[transition-state theory on r2SCAN+rVV10] W (110), bare, reaction [C2H6N]* + Hf(NEtMe)4 → NEtMe* + [C2H6N]Hf(NEtMe)3 (Hf(NEtMe)4 = tetrakis(ethylmethylamido)hafnium) at a full inhibitor layer of bis(dimethylamino)dimethylsilane (bound by SiMe2(NMe2)2 → SiC4H12N* + C2H6N*; 1.3 per nm²), 1.48 nm² cell, gas at 10 Pa (remark: not checked against measurements; from a constrained structure, not a true saddle; the final products' energy is unknown; with estimated vibrations): log₁₀ of the net reaction rate per surface site (s⁻¹) at 150 °C, side reactions ignored = -33.6, log₁₀ of the net reaction rate per surface site (s⁻¹) at 250 °C, side reactions ignored = -28.6, log₁₀ of the net reaction rate per surface site (s⁻¹) at 350 °C, side reactions ignored = -25.1
[r2SCAN+rVV10] one Pt atom on a perfect, vacancy-free 1T-ZrS2 ML sheet (freestanding), at the transition state for passing through: distance of the atom from the monolayer mid-plane = 0.00 Å, q_Bader(Pt) = -0.43 e, Hirshfeld moment on Pt = 0.00 Bohr magnetons, total spin magnetic moment = 0 Bohr magnetons, shortest platinum–sulfur distance = 2.34 Å, shortest platinum–zirconium distance = 2.51 Å
[HSE06] wurtzite GaN in P63mc, Be on Ga's site next to a vacancy of Ga, in the lowest form on its migration path (remark: the pair may not be bound; a rival form or path lies close; not checked against measurements): min eig(P_ij), elastic dipole tensor, q = -4, E_F − E_VBM = 0 (positive for expansion) = -3.1 eV, intermediate principal value of the elastic dipole tensor (positive = expansive) for charge state -4, Fermi level at the VBM = -2.4 eV, maximum principal elastic dipole, charge -4, E_F − E_VBM = 0 (positive for expansion) = 4.2 eV
[LAK ΔSCF on r2SCAN geometries] amorphous Al2O3 between W(110) electrodes with 6.2 more O per nm², W atom (bonded to 1 O at 2.14 Å and 8 W at 2.63 to 3.12 Å; in the electrode's outer plane) in a stack (remark: atoms' shifts narrowly missed their lab check; one small model of the interface; the stack has a lower, rebuilt form): Fermi-level-referenced W 4f7/2 binding energy (calibrated with one measured line) = 31.20 eV, W 4f core-level shift relative to the mean binding energy inside the electrode = 0.01 eV